PBEsol ΔSCF on r²SCAN geometries run on CuAu-I ordered InGaAs2, Au(Ga) center, In and Ga in alternate (001) planes (the real alloy is mostly random), charge 0, atom: Ga with 4 As at 2.43 to 2.49 Å, 4.3 Å from the defect (remark: such values missed their lab check, which had only other elements; one k-point can split like atoms by about 0.3 eV; less sure, as charge may have moved towards the hole) finished: Ga 2p core-electron binding energy shift (ΔCEBE) relative to the pristine lattice = -0.16 eV
r²SCAN+rVV10 run on bare Cu(111), surface Cu atom (bonded to 9 Cu, and to Sn of the adsorbate; level with the adsorbate-free surface's top heavy atom; one of 3 alike) beside reacted SnH4 (split into H2Sn (on Cu) and 2 × H (on Cu)), coverage 1.14 per nm² (remark: other products may be lower) finished: shortest Cu–Cu bond length = 2.47 angstrom, max. Cu-Cu bond distance = 2.56 angstrom, Cu–Sn(ads) bond length = 2.59 angstrom
harmonic transition-state theory on r²SCAN+rVV10//rev-vdW-DF2 run on reaction Me-amd* → CH3CNCH3* + CH3N* on Al/Cu-terminated η2-CuAl(001) (axes b < c < a), Me-amd: N,N'-dimethylacetamidinate (remark: the same calculation in rev-vdW-DF2 missed its lab check on barriers; a much lower path may exist) finished: log10 of the forward rate constant in s⁻¹ at 200 °C = -1.9, log10 of the forward rate constant in s⁻¹ at 300 °C = 0.6, log10 of the forward rate constant in s⁻¹ at 400 °C = 2.4, log10 of the reverse rate coefficient in s⁻¹ per surface site at 300 °C, for unit coverages of the reacting species = 5.1
DD-PBE0 on HSE06 geometries run on beta-Ga2O3 (C2/m), Hg on Ga's site, charge +1, spin 1, on the Ga site with 6 O at a mean 2.00 Å, about Cs symmetry, nucleus: Ga with 4 O at 1.82 to 1.86 Å, 3.39 Å from the atom with the most spin, mean of 2 alike (remark: the isotropic part lacks core polarization) finished: isotropic hf interaction constant a of ⁶⁹Ga = -19.4 MHz, b(⁶⁹Ga) (axial hf term, A∥ = a + 2b) = 0.95 MHz
GGA-PBEsol run on polar orthorhombic (Pca21) HfO2 with Ce on 12.5% of the cation sites, polar-phase (001) in-plane lattice, ε_∥ = +2%, this phase in its lowest-energy epitaxial orientation, single quasirandom Hf28Ce4O64 supercell (remark: not checked against measurements) finished: shortest edge length of the pseudo-cubic unit cell = 5.010 angstrom, median of the three pseudocubic lattice parameters = 5.173 angstrom, longest pseudocubic lattice constant = 5.371 angstrom
HSE run on A-type lanthanum sesquioxide, (V(O) + Al(La)) complex, charge -1, spin 1/2, on the O site with 4 La at a mean 2.39 Å, about Cs symmetry, nucleus: Al with 3 O at 1.84 to 1.86 Å, part of the defect, 3.93 Å from the atom with the most spin finished: ²⁷Al quadrupolar coupling constant = 8.37 MHz, EFG asymmetry parameter η = 0.68, net spin within the atom's Voronoi cell = 0.002 electrons
RPBE run on a regular As-As bond near the interface of Al2O3 on As-terminated In0.5Ga0.5As(001), 1.2 Å into the In0.5Ga0.5As from interface 2, the lower As-terminated (001) face of In0.5Ga0.5As against Al2O3, total charge 0, reaction: among the atoms of As-As + HF, a step that breaks As-H, As-As and Al-F and forms As-As, As-H, Al-O, Al-F, O-Al and Al-F (remark: one path at one site in one model; not checked against measurements) finished: energy of the initial state with respect to the neutral site plus free HF = -0.22 eV, final-state energy, E_FS, with the bare neutral site and HF in the gas phase as the energy zero = -1.03 eV
HSE06 ΔSCF on r²SCAN+rVV10 geometries run on α-cristobalite SiO2(101) with 4.9 single silanols per nm², C atom (in a molecule with no bond to the surface; bonded to 2 H and 2 C) of intact adsorbed Si(nPr)(OMe)3, coverage 0.61 per nm² (remark: its lab check passed, but had no case like this) finished: C 1s core ionization energy (relative to the vacuum level of the surface with no adsorbate, calibrated using one experimental peak) = 291.23 eV
r²SCAN run on amorphous mixed oxide of indium, gallium and zinc in the atomic proportions 1:2:1, In atom (bonded to 5 O; 3.03 Å from the defect) at an O vacancy holding two H (charge +2; as one H on metal and a hydroxyl; the missing O was bonded to 2 In, 1 Ga and 1 Zn; nearest metals Zn at 2.0 Å, In at 2.2 Å, In at 2.3 Å, Ga at 2.5 Å and In at 3.4 Å) (remark: such values missed their lab check, which had only other elements; a learned potential made the glass) finished: ¹¹⁵In nuclear quadrupole coupling constant (C_Q) = -238 MHz, EFG asymmetry parameter η = 0.54
HSE06 (partly with r²SCAN force constants) + T-matrix and Boltzmann transport run on 4H-SiC (P63mc), interstitial As, 4H polytype, charge +5, no free-carrier scattering, averaged over directions (remark: the same calculation in r2SCAN missed its lab check on dopants that give free carriers; the defect's scattering is probably a little low; from a small supercell, whose images affect the defect strongly) finished: 300 K lattice thermal conductivity at a defect density of 1E17 cm-3 = 470 W/m-K, κ_L at 300 K with 1 × 10¹⁸ defects/cm³ = 453 W/m-K, lattice thermal conductivity κ_l (300 K, 1e19 defects/cm³) = 354 W/m-K, phononic thermal conductivity at 300 K with 1 × 10²⁰ defects per cubic centimeter = 176 W/m-K
r²SCAN with semicore states run on indium zinc oxide (amorphous, 1 In per 5 Zn), O atom (bonded to 4 Zn at 1.99 to 2.03 Å), defect-free, melt-quenched sample 3 (remark: such values missed their lab check; a learned potential made the glass) finished: ¹⁷O C_Q = 2.38 MHz
HISS run on Si4O5N2/Si(001), Si dangling bond (backed by three Si, a centre of the Pb family) with added NH2 near the interface, distance from interface 1 into the Si: 0.9 Å (remark: one site in one model; the site was built around H, so may be tight; a lower structure may be missing; not checked against measurements) finished: ΔE_pass vs. N2 and H2 molecules, Fermi level at the Si midgap (exothermic < 0) = -1.09 eV, reaction energy for passivation by NH3 with release of 1/2 H2 (E_F at Si mid-gap, negative = exothermic) = 0.13 eV